The (001) surface of rock-salt AlAs in Fm-3m (15.8 Å film) was studied in DFT-PBEsol, where its density of states within about 0.2 eV of the Fermi level equals 0.440 states/eV per atom. The (112̄0) face of trigonal SnPdNiAu in #156 (4.0 Å thick film) was studied in DFT-PBEsol, where its density of states within about 0.2 eV of the Fermi level equals 0.671 states/eV per atom. Within DFT-PBEsol, the (001) surface of Nb2MoSi6 in C222 (19.6 Å film) is found to have a density of states within about 0.2 eV of the Fermi level of 0.504 states/eV per atom. Within r2SCAN+D3(BJ), a sheet of NbSnS3Se in Cm (1 layer) is found to have a density of states within about 0.2 eV of the Fermi level of 0.172 states/eV per atom. monoclinic NiPdGeSi in #11 was studied in DFT-PBE, where its density of states within about 0.2 eV of the Fermi level equals 0.346 states/eV per atom. The (101̄0) face of hexagonal MoW₂N₃ in #189 (12.9 Å thick film) was studied in DFT (r2SCAN) (remark: doubtful), where its density of states within about 0.2 eV of the Fermi level equals 0.563 states/eV per atom. Within DFT (LDA), a (0001) slab of cobalt (~12 Å thick, outermost Co replaced by Cu) is found to have a density of states within about 0.2 eV of the Fermi level of 0.822 states/eV per atom, a spin polarisation near the Fermi level of -54.85 % and a largest spin moment on one atom of 1.623 μB. The (001) face of CrB-type niobium monoboride (6.3 Å thick film) was studied in DFT-PBE, where its density of states within about 0.2 eV of the Fermi level equals 0.347 states/eV per atom. The (101) face of tetragonal Fe₂KAs₂ in #139 (7.1 Å thick film) was studied in DFT-PBE, where its density of states within about 0.2 eV of the Fermi level equals 0.736 states/eV per atom, its spin polarisation near the Fermi level equals -51.57 % and its largest spin moment on one atom equals 2.199 μB. Within DFT (LDA), the (10-10) surface of Pb5Sb in R32 (6.9 Å film) (remark: doubtful) is found to have a density of states within about 0.2 eV of the Fermi level of 0.353 states/eV per atom. The (110) surface of WGeSi in I4mm (6.9 Å film) was studied in DFT-PBEsol, where its density of states within about 0.2 eV of the Fermi level equals 0.669 states/eV per atom. Within DFT (LDA), the (110) face of tetragonal Al₂NiMn in #123 (5.9 Å thick film) is found to have a density of states within about 0.2 eV of the Fermi level of 0.718 states/eV per atom, a spin polarisation near the Fermi level of -15.12 % and a largest spin moment on one atom of 2.303 μB. The (111) surface of NaTh3 in Pm-3m (14.3 Å film) was studied in DFT (LDA) (remark: doubtful), where its density of states within about 0.2 eV of the Fermi level equals 1.486 states/eV per atom. Within DFT-PBE, the (110) surface of alpha-MoSi2 in I4/mmm (11.4 Å film) is found to have a density of states within about 0.2 eV of the Fermi level of 0.387 states/eV per atom. The (010) face of orthorhombic PtIrGe₂ in #26 (12.5 Å thick film) was studied in DFT-PBEsol, where its density of states within about 0.2 eV of the Fermi level equals 0.230 states/eV per atom. Within DFT (LDA), a sheet of HfTe2 in P-3m1 (1 layer) is found to have a density of states within about 0.2 eV of the Fermi level of 0.294 states/eV per atom.